DFT results

Ag$_2$Pd$_3$ (R-3m), interstitial carbon atom (C$_{i}$) / r²SCAN / interstitial carbon binding energy: -0.32 eV / relaxation volume Ω$_{rel}$ of an interstitial carbon atom: 8.7 Å3 / difference in total cell magnetic moment (with minus without one interstitial C atom): -3.17 μB
In$_2$BiTe$_3$ (Immm), interstitial carbon atom (C$_{i}$) / r2SCAN+rVV10 / interstitial carbon binding energy: -3.19 eV / relaxation volume Ω$_{rel}$ of an interstitial carbon atom: 7.1 Å3 / difference in total cell magnetic moment (with minus without one interstitial C atom): 0.00 μB
η-Ta2N3 (Pnma), interstitial C / r²SCAN / interstitial carbon binding energy: -3.08 eV / relaxation volume Ω$_{rel}$ of an interstitial carbon atom: 11.2 Å3 / difference in total cell magnetic moment (with minus without one interstitial C atom): 0.00 μB
Sc2Rh6P (Fm-3m), interstitial C / r²SCAN / interstitial carbon binding energy: -1.39 eV / relaxation volume Ω$_{rel}$ of an interstitial carbon atom: 8.5 Å3 / difference in total cell magnetic moment (with minus without one interstitial C atom): 0.00 μB
Ru$_7$B$_3$ (P6$_3$mc), interstitial carbon atom (C$_{i}$) / r²SCAN / interstitial carbon binding energy: -2.12 eV / relaxation volume Ω$_{rel}$ of an interstitial carbon atom: 7.0 Å3 / difference in total cell magnetic moment (with minus without one interstitial C atom): 0.00 μB
Zr8C4O3 (C2/m), interstitial C / r²SCAN (remark: with one O atom pushed out of its site, with the framework broken) / interstitial carbon binding energy: 2.20 eV
Ti$_4$GeSi$_7$ (I2$_1$2$_1$2$_1$), interstitial carbon atom (C$_{i}$) / r²SCAN / interstitial carbon binding energy: -2.10 eV / relaxation volume Ω$_{rel}$ of an interstitial carbon atom: 2.1 Å3 / difference in total cell magnetic moment (with minus without one interstitial C atom): 0.00 μB
low-temperature Ru$_2$Ge$_3$, interstitial carbon atom (C$_{i}$) / r²SCAN / interstitial carbon binding energy: -3.99 eV / relaxation volume Ω$_{rel}$ of an interstitial carbon atom: 10.0 Å3 / difference in total cell magnetic moment (with minus without one interstitial C atom): 0.00 μB
PtY$_2$Ge (P2$_1$/m), interstitial carbon atom (C$_{i}$) / PBEsol / interstitial carbon binding energy: -1.17 eV / relaxation volume Ω$_{rel}$ of an interstitial carbon atom: -0.6 Å3 / difference in total cell magnetic moment (with minus without one interstitial C atom): 0.00 μB
orthorhombic lutetium molybdate, interstitial carbon atom (C$_{i}$) / r²SCAN / interstitial carbon binding energy: -3.60 eV / relaxation volume Ω$_{rel}$ of an interstitial carbon atom: -1.9 Å3 / difference in total cell magnetic moment (with minus without one interstitial C atom): 2 μB
SnPd$_3$La$_4$ (Pmm2), interstitial carbon atom (C$_{i}$) / r²SCAN / interstitial carbon binding energy: -0.71 eV / relaxation volume Ω$_{rel}$ of an interstitial carbon atom: 3.0 Å3 / difference in total cell magnetic moment (with minus without one interstitial C atom): 0.00 μB
Hg$_2$MgSe$_2$S (Cmc2$_1$), interstitial carbon atom (C$_{i}$) / r²SCAN (remark: may include the filling of a band) / interstitial carbon binding energy: -4.69 eV
Zr5Si4 (P41212), interstitial C / r²SCAN / interstitial carbon binding energy: -0.40 eV / relaxation volume Ω$_{rel}$ of an interstitial carbon atom: 6.8 Å3 / difference in total cell magnetic moment (with minus without one interstitial C atom): 0.00 μB
GaZr4N3 (P63/mmc), interstitial C / r²SCAN / interstitial carbon binding energy: -1.57 eV / relaxation volume Ω$_{rel}$ of an interstitial carbon atom: 5.8 Å3 / difference in total cell magnetic moment (with minus without one interstitial C atom): 0.00 μB
InNi$_2$Ge (P2$_1$/m), interstitial carbon atom (C$_{i}$) / r²SCAN / interstitial carbon binding energy: -2.23 eV / relaxation volume Ω$_{rel}$ of an interstitial carbon atom: 8.7 Å3 / difference in total cell magnetic moment (with minus without one interstitial C atom): 0.00 μB
Au$_5$Pd$_7$ (C2/m), interstitial carbon atom (C$_{i}$) / r²SCAN / interstitial carbon binding energy: -1.08 eV / relaxation volume Ω$_{rel}$ of an interstitial carbon atom: 8.9 Å3 / difference in total cell magnetic moment (with minus without one interstitial C atom): 0.00 μB
TiGeSi (C2/c), interstitial carbon atom (C$_{i}$) / r²SCAN / interstitial carbon binding energy: -2.68 eV / relaxation volume Ω$_{rel}$ of an interstitial carbon atom: 7.1 Å3 / difference in total cell magnetic moment (with minus without one interstitial C atom): 0.00 μB
PdNi$_2$ (I4/mmm), interstitial carbon atom (C$_{i}$) / r²SCAN / interstitial carbon binding energy: -0.88 eV / relaxation volume Ω$_{rel}$ of an interstitial carbon atom: 6.8 Å3 / difference in total cell magnetic moment (with minus without one interstitial C atom): -2.39 μB
Sc6IrO12 (R-3), interstitial C / r²SCAN (remark: with the framework broken) / interstitial carbon binding energy: 0.17 eV
MoZrN (P4/nmm), interstitial carbon atom (C$_{i}$) / r²SCAN / interstitial carbon binding energy: -0.83 eV / relaxation volume Ω$_{rel}$ of an interstitial carbon atom: 6.6 Å3 / difference in total cell magnetic moment (with minus without one interstitial C atom): 0.00 μB
Al$_{10}$Pd$_2$La (Fmmm), interstitial carbon atom (C$_{i}$) / r²SCAN / interstitial carbon binding energy: -0.35 eV / relaxation volume Ω$_{rel}$ of an interstitial carbon atom: 4.7 Å3 / difference in total cell magnetic moment (with minus without one interstitial C atom): 0.00 μB
Ni$_3$ScAs$_2$ (C2/m), interstitial carbon atom (C$_{i}$) / r²SCAN / interstitial carbon binding energy: -1.88 eV / relaxation volume Ω$_{rel}$ of an interstitial carbon atom: 9.9 Å3 / difference in total cell magnetic moment (with minus without one interstitial C atom): 0.45 μB
Pd$_4$Mo (R-3m), interstitial carbon atom (C$_{i}$) / r²SCAN / interstitial carbon binding energy: -0.52 eV / relaxation volume Ω$_{rel}$ of an interstitial carbon atom: 8.1 Å3 / difference in total cell magnetic moment (with minus without one interstitial C atom): 0.00 μB
HgPd$_9$Zr$_2$ (P4/mmm), interstitial carbon atom (C$_{i}$) / r²SCAN / interstitial carbon binding energy: -1.74 eV / relaxation volume Ω$_{rel}$ of an interstitial carbon atom: 7.7 Å3 / difference in total cell magnetic moment (with minus without one interstitial C atom): 0.00 μB